Calculated properties

According to r²SCAN+U, orthorhombic NiGaAlO4 (space group Imma, no. 74) has a shear modulus of 105 GPa, a Young's modulus of 272 GPa, a Poisson ratio of 0.29, a density of 5.39 g/cm³, a hydrostatic bulk modulus of 219 GPa and a universal anisotropy index of 0.42. According to DFT (r2SCAN), tetragonal SrPd4As3 (space group P4/mmm, no. 123) has a shear modulus of 33.1 GPa, a Young's modulus of 89.9 GPa, a Poisson ratio of 0.36, a density of 8.19 g/cm³, a hydrostatic bulk modulus of 105 GPa and a universal anisotropy index of 0.29. At the r²SCAN+rVV10 level, monoclinic C14H19NO (space group Pc, no. 7) shows a shear modulus of 4.5 GPa, a Young's modulus of 12.1 GPa, a Poisson ratio of 0.34, a density of 1.26 g/cm³, a hydrostatic bulk modulus of 12.4 GPa and a universal anisotropy index of 1.8. At the DFT (r2SCAN) level, hexagonal Hf2SnB (space group P6_3/mmc, no. 194) shows a shear modulus of 87.5 GPa, a Young's modulus of 212 GPa, a Poisson ratio of 0.21, a density of 10.8 g/cm³, a hydrostatic bulk modulus of 122 GPa and a universal anisotropy index of 0.01.